Rb4Te3S3 (space group P1), (100) surface by r2SCAN+rVV10 (remark: perhaps lowered by a distortion) => specific surface energy 0.40 J m-2
WCa3N3(100) slab (space group Cmcm) by DFT-r2SCAN => specific surface energy 0.96 J m-2
BeSiO3(01-15) slab (space group R-3c) by DFT-r2SCAN => specific surface energy 0.97 J m-2
ordered PtHg0.5Cd0.5(111) slab (space group I4/mmm) by DFT-r2SCAN => specific surface energy 1.12 J m-2
ordered PtHg0.2Zn0.8(001) slab (space group P4/mmm), alt. termination by DFT-r2SCAN => specific surface energy 1.19 J m-2
PdSr2(001) slab (space group Pnma) by DFT-r2SCAN => specific surface energy 0.38 J m-2
Th4GeTeSe2(100) slab (space group P4/mmm) by r2SCAN+rVV10 => specific surface energy 0.83 J m-2
Sc3BaTe6(001) slab (space group C2/m) by DFT-r2SCAN => specific surface energy 0.35 J m-2
Ir4TiLa2Si3(104) slab (space group P-4m2) by DFT-r2SCAN => specific surface energy 1.71 J m-2
InYSe2(0001) slab (space group R-3m) by r2SCAN+rVV10 (remark: may be polar) => specific surface energy 0.67 J m-2
InBiO3(11-20) slab (space group R3c) by DFT-r2SCAN => specific surface energy 1.01 J m-2
SnPd2Sr(0001) slab (space group R-3m) by DFT-PBEsol => specific surface energy 0.85 J m-2
CaPb5 (space group P-3m1), (0001) surface by DFT-r2SCAN => specific surface energy 0.37 J m-2
ordered Co2Sn3Te1.5S1.5(2-1-13) slab (space group R3), non-spin-polarized by DFT-r2SCAN (remark: may be polar) => specific surface energy 0.85 J m-2
CuBTe2(211) slab (space group I-42d) by DFT-r2SCAN => specific surface energy 0.47 J m-2
Pb4La4Ti7O24 (space group P3), (0001) surface by DFT-r2SCAN => specific surface energy 0.92 J m-2